Simulation summary

TlInTeSe4 in I-4 / r2SCAN+rVV10 / net moment: 0.00 μB/atom
LiZnGe<sub>3</sub>N<sub>5</sub> in P2<sub>1</sub>, monoclinic / r2SCAN / net moment: 0.00 μB/atom
Li<sub>2</sub>O in P-31m, trigonal / r2SCAN / net moment: 0.00 μB/atom
CsNiV<sub>3</sub>O<sub>9</sub> in P-6c2, hexagonal / r2SCAN (remark: the magnetic order is undecided) / net moment: 0.14 μB/atom
NiTi2Mo14S31 in P1 / r2SCAN (remark: the magnetic order is undecided) / net moment: 0.00 μB/atom
ZnGeTeO6 in P312 / HSE06 / net moment: 0.00 μB/atom
LaRhC<sub>2</sub> in P4<sub>1</sub>, tetragonal / r2SCAN / net moment: 0.00 μB/atom
HfTi<sub>2</sub>SiC<sub>2</sub> in P6<sub>3</sub>/mmc, hexagonal / r2SCAN / net moment: 0.00 μB/atom
ordered Mg<sub>0.5</sub>Cd<sub>0.5</sub>BeS<sub>2</sub> in Pc, monoclinic / r2SCAN / net moment: 0.00 μB/atom
Rb<sub>2</sub>Ag<sub>2</sub>PdTe<sub>3</sub> in P2<sub>1</sub>/m, monoclinic / r2SCAN+rVV10 / net moment: 0.00 μB/atom
In32GeBi30Te in Pmm2 / r2SCAN+rVV10 / net moment: 0.00 μB/atom
Rb<sub>2</sub>PtTeO<sub>5</sub> in Cmcm, orthorhombic / r2SCAN / net moment: 0.00 μB/atom
Cs<sub>2</sub>Yb<sub>6</sub>Au<sub>2</sub>SnSb<sub>3</sub> in P4mm, tetragonal / r2SCAN+rVV10 (remark: the magnetic order is undecided) / net moment: 0.02 μB/atom
KTaSe2 in P63/mmc / r2SCAN+rVV10 / net moment: 0.00 μB/atom
Fe6Au2Si in I4/mmm / r2SCAN / net moment: 0.00 μB/atom
Ti5Sn4 in P63/mcm / r2SCAN (remark: the magnetic order is undecided) / net moment: 0.09 μB/atom
Sc<sub>2</sub>Zr<sub>3</sub>C<sub>5</sub> in R-3m, rhombohedral / r2SCAN / net moment: 0.00 μB/atom
Ag<sub>2</sub>AuSc<sub>2</sub>GaO<sub>6</sub> in P-3m1, trigonal / r2SCAN / net moment: 0.00 μB/atom
La<sub>2</sub>SmO<sub>3</sub>I<sub>3</sub> in Cmme, orthorhombic / r2SCAN (remark: 4f moments left out) / net moment: 0.00 μB/atom
Cd<sub>2</sub>BeTe<sub>3</sub> in P2<sub>1</sub>/c, monoclinic / r2SCAN+rVV10 / net moment: 0.00 μB/atom
double perovskite Sr<sub>2</sub>CoNbO<sub>6</sub> in Fm-3m, cubic / r2SCAN / net moment: 0.00 μB/atom
LaInTe in P4/nmm, tetragonal / r2SCAN+rVV10 / net moment: 0.00 μB/atom
Lu<sub>3</sub>Ni<sub>7</sub>B<sub>2</sub> in P6<sub>3</sub>/mmc, hexagonal / r2SCAN / net moment: 0.00 μB/atom
ScV<sub>2</sub>O<sub>4</sub> in Cmmm, orthorhombic / r2SCAN / net moment: 0.00 μB/atom